First-principles data

The reaction AlMe2(OiPr) → AlMe(OiPr)* + Me* (AlMe2(OiPr) = isopropoxodimethylaluminium) at a full inhibitor layer of aniline (bound by aniline → C6H6N* + ½ H2; 2.7 per nm²) on bare (110) face of tungsten (1.48 nm² cell, gas at 10 Pa) was studied in transition-state theory on rev-vdW-DF2//r²SCAN+rVV10 (remark: not checked against measurements; an unconfirmed saddle; the inhibitors move aside, over an unknown barrier; the product can fall back, so it assumes a further step that takes 1 s; the top may be a constrained point on the way into the layer; with estimated vibrations), where its common logarithm of the net per-site reaction rate in s⁻¹ at 150 °C, competition from other reactions ignored equals -12.1, its common logarithm of the net per-site reaction rate in s⁻¹ at 250 °C, competition from other reactions ignored equals -12.8 and its common logarithm of the net per-site reaction rate in s⁻¹ at 350 °C, competition from other reactions ignored equals -13.3.